First-principles data

At the HSE06 level, Zr3Cu4Si2 (space group P-62m) (r2SCAN structure) shows a product ρλ of resistivity and mean free path (constant mean free path, along a) of 32.6 ×10⁻¹⁶ Ω m², a product ρλ of resistivity and mean free path (constant mean free path, along c) of 29.1 ×10⁻¹⁶ Ω m² and a product ρλ of resistivity and mean free path (constant mean free path, from the conductivity's mean over directions) of 31.3 ×10⁻¹⁶ Ω m².
At the r2SCAN-D4/SMD//B3LYP-D4 with 12 explicit outer waters level, the aqueous equilibrium [Ge(H2O)4]²⁺ ⇌ [Ge(OH)(H2O)2]⁺ + H2O + H⁺ (remark: the same calculation in ωB97M-V/SMD missed its lab check; the method's mean absolute error on like measurements is 2.6 log units) shows a pKa at 25 °C of -3.9.